Simulation summary

crystal, space group, case, functional, result, experiment
Fe3Ni3Se5S3, "Cm, No. 8", -, r²SCAN, average volume per atom 18.1 Å3/atom, -
orthorhombic perovskite barium hafnium sulfide, -, -, G0W0 with the Wannier-Mott model (from r2SCAN), lowest direct exciton energy (G0W0+BSE) 2.39 eV, -
rock-salt NaF, Fm-3m, -, an optimally tuned hybrid (PBE-based), "calculated E_g,dir − E_g,fund (OT hybrid functional) 0.00 eV; tuned amount of Fock exchange in the short range 47.9 %; spread of the Wannier function used for tuning 0.59 Å²", -
VMn2S3, "P6_3/mcm, No. 193", -, r²SCAN, E_form -1.15 eV per atom, -
LiB3O5 (LBO), "P1, No. 1", -, r2SCAN+D4, E_form -2.54 eV per atom, "Li2B6O10 (Pna21): formation enthalpy -1113.7 kcal/mol (polycrystal, 298 K, solution calorimetry)"
Cs2CuSb, Cmcm, "temperature: 300, doping: 20", r²SCAN, "conductivity effective mass at an electron concentration of 10²⁰ cm⁻³ and 300 K 0.59 m₀; complexity factor (n-type, 10²⁰ carriers/cm³, 300 K) 7.1; peak thermoelectric power factor (PF) for electrons along the most favorable axis at 300 K with a constant relaxation time of 10 fs 33.2 μW/(cm K²); p-type conductivity mass at 300 K and a doping level of 10²⁰ cm⁻³ 2.97 m₀; p-type N_v*K* at 300 K and a carrier density of 10²⁰ cm⁻³ 1.3; best-axis power factor S²σ at optimal hole doping at 300 K for a relaxation time of 10 fs 23.6 μW/(cm K²)", -
Cr4AlLiO8, "F-43m, No. 216", -, r2SCAN+U, calculated density 4.46 g/cm3; E_compound − E_competing phases -3 meV/atom, -
Be5K2H12, "P1, No. 1", spin polarization neglected, r²SCAN, average volume per atom 10.8 Å3/atom, -